DFT results

MgGeN2 (P3m1) / PBEsol / atomic volume 12 Å3/atom
B1 InP(110), 9.7 Å thick film / revPBE / E_surf 0.5 J m⁻²; vs measured: InP (F-43m): surface energy 0.86 J/m² (single crystal, (110) face, indentation bend fracture)
RuCo5(100) (C2/m), 18.3 Å thick film / PBEsol / maximum site-projected spin moment 1.725 Bohr magnetons
GeSb2Te4 (R3m), nanosheet, thickness of 2 layers / HSE06 (remark: doubtful) / electron affinity (EA) 5.2 eV
MoSSe (Cm), nanosheet, thickness of 2 layers / rev-vdW-DF2 (remark: doubtful) / electron affinity (EA) 4.4 eV
anti-CdI2-type Ta2C(10-10), 8.1 Å thick film / PBE / mean density of states in a window of roughly ±0.2 eV centred on E_F 0.833 states/eV per atom
TiTaCN(11-20) (R3m), 9.2 Å thick film / r²SCAN (remark: doubtful: it includes the strain energy of another functional's geometry) / E_surf 3.1 J m⁻²
ZrTa2Si6 (C222), neutral tantalum vacancy (V(Ta)), periodic cell with 36 atoms / PBE / average outward movement of the atoms coordinating the defect site -0.051 angstrom / largest displacement of a host atom 0.140 angstrom
TaNbN2 (Cmc2_1), titanium substituting for tantalum (Ti(Ta)), site fraction 1/8 / r2SCAN+D3(BJ)+SOC (remark: doubtful: it includes the strain energy of another functional's geometry) / substitution energy -0.5 eV
Hf2ZrC3 (P-3m1), (10-10) surface, 8.5 Å film / PBEsol / mean nearest-neighbour (NN) spacing 2.182 angstrom / z_max − z_min of the slab's atomic positions 7.142 angstrom / shortest interatomic distance 2.116 angstrom
B2 RuAl(110) (Pm-3m), 8.4 Å thick film / PBE / mean density of states in a window of roughly ±0.2 eV centred on E_F 0.885 states/eV per atom
ZnSiN2 (R3m), oxygen substituting for nitrogen (O(N)) (next to 3 Si and 1 Zn), site fraction 1/14 / PBE0 (remark: doubtful) / total spin moment m_s of the cell 0.000 Bohr magnetons / maximum site-projected spin moment 0.000 Bohr magnetons
CrTaC2 (R-3m) / PBE / mean density of states in a window of roughly ±0.2 eV centred on E_F 0.490 states/eV per atom / average band velocity magnitude at E_F 3.874 10⁵ m/s / spin polarization near the Fermi level 29.96 % / maximum site-projected spin moment 1.811 Bohr magnetons
rock-salt HfN (Fm-3m), neutral interstitial nitrogen (N(i)), supercell of 32 atoms, under hafnium-rich conditions / MACE-MPA-0 (machine-learned potential) / formation energy E_f 6.4 eV
orthorhombic SrCuO2(001), 5.9 Å thick film / PBEsol / mean density of states in a window of roughly ±0.2 eV centred on E_F 0.723 states/eV per atom
Fe3Co2Ni (P4/mmm), neutral Fe-on-Ni antisite, 24-atom cell / PBEsol (remark: doubtful: the result may have an error that comes from the set-up or the analysis) / average outward movement of the atoms coordinating the defect site 0.001 angstrom
InAlSe2, nanosheet / PBE / hole eff. mass (directional harmonic avg.) 2.867 m_0
1T-TiTe2 (P-3m1), bismuth substituting for tellurium (Bi(Te)), biaxial ε_∥ = -1.6% on (0001), 5.56% Bi / rev-vdW-DF2 / lattice parameter along the a axis 3.693 angstrom / cell length c 6.604 angstrom / average nearest-neighbor distance at the 3-coordinate dopant site 2.915 angstrom / ΔV_atom/V_atom 0.193 %
Al3InP2As2 (P1) / r²SCAN / atomic volume 23 Å3/atom
pyrite-type PdSe2(001), 6.3 Å thick film / PBE / mean density of states in a window of roughly ±0.2 eV centred on E_F 0.247 states/eV per atom
Cd2SnO4 (Pbam), (010) surface, 10.0 Å film / LDA (remark: doubtful: it includes the strain energy of another functional's geometry) / E_surf 1.1 J m⁻²
Na2TaNbO6(11-20) (R-3), 11.0 Å thick film / PBEsol / E_surf 1.0 J m⁻²
Ga2PSb (Pmc2_1) / r²SCAN / atomic volume 24 Å3/atom
α-Li3N, with +1% equibiaxial strain applied parallel to (0001) / PBE+D3 / theoretical widest gap in the density of states around E_F 1.047 eV / theoretical E_LUMO − E_HOMO 1.047 eV; vs measured: unstrained Li3N (P6/mmm): band gap 2.2 eV (300 K)
HfSeTe, nanosheet / HSE06 / theoretical E_LUMO − E_HOMO 0.165 eV
Be2B, slab model of the (111) surface, thickness t ≈ 11 Å / PBEsol / mean density of states in a window of roughly ±0.2 eV centred on E_F 0.318 states/eV per atom
alpha-Sc(10-11), 5.0 Å thick film / LDA (remark: doubtful: the average over energy may be far from the value at the Fermi level itself, and can even change the other way) / mean density of states in a window of roughly ±0.2 eV centred on E_F 2.416 states/eV per atom
SnPb2CdZnSe5 (Cm) / PET-OMat-S (machine-learned potential) (remark: doubtful: the cell and its end members may not have kept one structure) / mixing energy relative to Pb3CdZnSe5 and Sn3CdZnSe5 in the Cm structure 2.201 meV/atom
herzenbergite (SnS), nanosheet, 1L / PET-OMat-S (machine-learned potential) (remark: doubtful: it includes the strain energy of another functional's geometry) / formation energy from the elements -0.4 eV atom⁻¹
TiMn2Sn(100) (Ama2), 8.8 Å thick film / PBEsol (remark: doubtful) / mean nearest-neighbour (NN) spacing 2.473 angstrom / z_max − z_min of the slab's atomic positions 7.153 angstrom / shortest interatomic distance 2.354 angstrom
Zr5TiN6 (Pmmm), niobium substituting for zirconium (Nb(Zr)) (site 1 of 3), site fraction 1/10 / PBEsol / substitution energy 1.4 eV
TlYS2(11-20) (R-3m), 4.0 Å thick film / PBEsol / electron affinity (EA) 3.0 eV